{"formula": "Zr6PS9Te2", "case": "two-dimensional structure, close pair", "xc": "HSE06", "calculated maximum bandgap in the neighbourhood of the Fermi energy [eV]": 1.408, "calculated E_gap (HOMO-LUMO) [eV]": 1.408}
{"formula": "HfMnF6", "sg": "Fm-3m, no. 225", "xc": "HSE12", "calculated maximum bandgap in the neighbourhood of the Fermi energy [eV]": 6.534, "calculated E_gap (HOMO-LUMO) [eV]": 6.534, "largest local magnetic moment (spin contribution) [Bohr magnetons]": 4.491}